the gas-phase dissociation MgEtCl⁻ → MgEt + Cl⁻ was studied in ωB97M-V//ωB97X-D3(BJ) (remark: not checked against measurements), where its dissociation energy at 0 K equals 1.78 eV.

Within rev-vdW-DF2, CH2CH(O)CHC adsorbed on Ir(111) (remark: this method missed its lab check) is found to have a formation energy (against CH4(g), H2O(g) and H2(g)) of 3.88 eV.

interstitial H in amorphous In-Sn-O with an In/Sn atomic ratio of 9/1 (structure 5, 153 atoms per cell) was studied in HISS + transition-state theory with r²SCAN prefactors (remark: a learned potential made the glass; the activation energy is too high, to judge by measurements), where its activation energy of the defect's diffusivity (charge +1, 100 to 400 °C) equals 0.99 eV and its log10 of the diffusivity's Arrhenius prefactor in cm²/s (charge +1, 100 to 400 °C) equals -2.6.

A complex of a B atom occupying a Si lattice site and the H interstitial in beta-Si$_{3}$N$_{4}$ (No. 176) (charge -1, spin 1/2, about C1 symmetry, nucleus: Si with 4 N at 1.73 to 1.76 Å, 2.63 Å from the atom with the most spin) was studied in r²SCAN on HSE06 geometries (remark: this charge is never the stable one; the isotropic part lacks core polarization), where its isotropic ²⁹Si hyperfine coupling a equals -3.37 MHz and its axial ²⁹Si hyperfine coupling b (A∥ = a + 2b) equals -0.40 MHz.

The reaction O-[C4H12NSi]* + Hf(MeCp)2Me(OMe) → O-Hf(MeCp)2(OMe)* + [C4H12NSi]Me (Hf(MeCp)2Me(OMe) = methoxo(methyl)bis(methylcyclopentadienyl)hafnium) at a full inhibitor layer of bis(dimethylamino)dimethylsilane (bound by SiMe2(NMe2)2 + H* → SiC4H12N* + C2H7N; 2.1 per nm²), less one molecule per cell, on a-SiO$_{2}$ with a surface OH coverage of 4.1 per nm² (lateral cell area 1.45 nm², under 10 Pa of gas) was studied in transition-state theory on r²SCAN+rVV10 (remark: not checked against measurements; a higher saddle may lie on the way; from a constrained structure, not a true saddle; one patch of a glass that a learned potential made; the reference layer relaxed to a lower form; the slab has a lower form; with estimated vibrations), where its log10 of the prefactor of the reaction from the adsorbed state in s⁻¹ (250 °C) equals 11.2 and its log10 of the rate constant of the reaction from the adsorbed state in s⁻¹ (250 °C) equals -17.4.

thermal ALD of Ni2Si on Ni-terminated δ-Ni2Si(100) (axes b < a < c) from NiCp2, then SiH3Cl (doses: 10 Pa for 2 s then 100 Pa for 10 s, with 5 s purges) was studied in a mean-field microkinetic model on RPBE//rev-vdW-DF2 (worse than guessing on published processes) (remark: this model missed its lab check; the model has no sink for the precursor's carbon, so any that stays limits growth; saturation is unsure, as dense layers rebuild the surface; no growth of Ni2Si; that may be false, as this functional puts deposition too far uphill), where its net Ni growth per cycle (100 °C) equals 0.00 atoms/nm², its net Si growth per cycle (100 °C) equals 0.00 atoms/nm², its net Ni growth per cycle (200 °C) equals 0.00 atoms/nm², its net Si growth per cycle (200 °C) equals 0.00 atoms/nm², its net Ni growth per cycle (300 °C) equals 0.00 atoms/nm² and its net Si growth per cycle (300 °C) equals 0.00 atoms/nm².

the aq. reaction producing SiH$_{3}$(NH$_{2}$) + SiF(OH)(NH$_{2}$)$_{2}$ from SiF(NH$_{2}$)$_{2}$(NHSiH$_{3}$) + H$_{2}$O (in pure water, 1 M undissociated molecules, continuum solvation only) was studied in r²SCAN-D4/SMD//B3LYP-D4 (remark: checked against only a few measurements), where its Gibbs energy of reaction at 25 °C equals -41.8 kJ/mol.

Within DFT (r2SCAN), an O atom (bonded to 2 In and 1 Ga; 3.88 Å from the defect) at an O vacancy holding one H (charge -1; as H on metal; the missing O was bonded to 1 In, 1 Ga and 1 Zn; nearest metals Ga at 1.4 Å, In at 1.8 Å, Zn at 2.2 Å, In at 3.2 Å and Zn at 3.3 Å) in amorphous In-Ga-Zn-O (In:Ga:Zn = 4:2:3) (remark: not checked against measurements; a learned potential made the glass; it may ionize in a larger cell; metals trap two of the electrons, and in HSE06 such forms are almost never as stable as charge +1; without the cell's charged background, about 0.2 eV higher per unit of positive charge; with the core hole its sign may differ) is found to have an initial-state O 1s binding-energy shift (relative to its element's mean in the defect-free film) of -0.23 eV and an initial-state O 1s binding-energy shift (relative to the same atom without the defect) of -0.03 eV.

layered hexagonal GaN doped with 66.7 cat% Sc, held flat (fully relaxed, single Sc$_{32}$Ga$_{16}$N$_{48}$ SQS) was studied in r²SCAN+rVV10, where its volume per cation site equals 24.99 Å³ and its c/a ratio equals 1.255.

the step in which adsorbed CH$_{3}$C(C)C(C)CH$_{2}$ and adsorbed O react to give adsorbed CH$_{2}$C(C)C(C)CH$_{2}$ and adsorbed OH on Ru(10-15) was studied in r²SCAN+rVV10//rev-vdW-DF2 (remark: the same calculation in rev-vdW-DF2 missed its lab check), where its activation barrier from the separately adsorbed reactants equals 1.43 eV.

The recoil ejection of O from the surface of bare wurtzite ZnO(10-10) (O knocked outward at 0° to the surface normal, no atom higher, 3 O-Zn bonds to the substrate, 1.34 nm² supercell at 0 K) was studied in DFT (r2SCAN), where its mean length of its O-Zn bonds to the surface (before the kick) equals 1.89 Å, its Bader charge of the kicked O (before the kick) equals -1.22 e and its mean Bader charge of the Zn bonded to it (before the kick) equals 1.25 e.

Within dielectric-dependent range-separated hybrid r²SCAN, chromium substituting for tungsten next to one hydrogen adatom in free-standing monolayer 2H-WS$_{2}$ is found to have a most stable charge with Fermi level in mid gap of 0.00 e, a highest stable charge of 1 e and a lowest stable charge of -1 e.